| Formula | Case | Method | Remark | Result |
|---|---|---|---|---|
| aqueous reaction HF + H7F2N3Si3 (SMILES F[Si]1(F)N[SiH2]N[SiH2]N1) → SiF3(NHSiH2NHSiH2NH2) | undissociated molecules at 1 mol/L in pure water, no explicit solvent | ωB97M-V/C-PCM//B3LYP-D4 | checked against only a few measurements | Gibbs energy of reaction at 25 °C -42.2 kJ/mol |
| transformation of HCl plus Si(NH2)4 into NH3 plus SiCl(NH2)3 under aqueous conditions | undissociated molecules at 1 mol/L in pure water, no explicit solvent | ωB97M-V/SMD//B3LYP-D4 | checked against only a few measurements | Gibbs energy of reaction at 25 °C -56.3 kJ/mol; electronic energy of reaction -55.7 kJ/mol |
| transformation of H2O2 plus Si(OH)(AsH2)(SiH3)2 into H2O plus Si(OH)(AsH2)(SiH3)(OSiH3) under aqueous conditions | undissociated molecules at 1 mol/L in pure water, no explicit solvent | DLPNO-CCSD(T)/CBS//B3LYP-D4 plus ωB97M-V/SMD solvation | checked against only a few measurements | Gibbs energy of reaction at 25 °C -531.1 kJ/mol |
| NH2OH + Si(NH2)3(N(SiH3)2) → Si(NH2)3(ONH2) + SiH3(NHSiH3) (in water) | undissociated molecules at 1 mol/L in pure water, no explicit solvent | PBE0-D3(BJ)/SMD//B3LYP-D4 | checked against only a few measurements | Gibbs energy of reaction at 25 °C -22.2 kJ/mol |
| transformation of H2O plus Ge(SiH3)3(SiH2OH) into SiH2(OH)2 plus GeH(SiH3)3 under aqueous conditions | undissociated molecules at 1 mol/L in pure water, no explicit solvent | DLPNO-CCSD(T)/CBS//B3LYP-D4 plus ωB97M-V/SMD solvation | checked against only a few measurements | Gibbs energy of reaction at 25 °C -85.2 kJ/mol |
| transformation of Si(OH)2(OSiH3)(CH2CH3) plus H2O into Si(OH)3(CH2CH3) plus SiH3(OH) under aqueous conditions | undissociated molecules at 1 mol/L in pure water, no explicit solvent | r2SCAN-D4/SMD//B3LYP-D4 | checked against only a few measurements | Gibbs energy of reaction at 25 °C 5.7 kJ/mol |
| transformation of H2O2 plus Ge(OH)3(SnH3) into H2O plus Ge(OH)3(OSnH3) under aqueous conditions | undissociated molecules at 1 mol/L in pure water, no explicit solvent | LC-ωPBE-D3(BJ)/SMD//B3LYP-D4 | checked against only a few measurements | Gibbs energy of reaction at 25 °C -356.7 kJ/mol |
| transformation of HF plus GeH(OH)2(GeH3) into H2 plus GeF(OH)2(GeH3) under aqueous conditions | undissociated molecules at 1 mol/L in pure water, no explicit solvent | LC-ωPBE-D3(BJ)/SMD//B3LYP-D4 | checked against only a few measurements; the continuum hydrates HF too weakly | Gibbs energy of reaction at 25 °C -51.9 kJ/mol |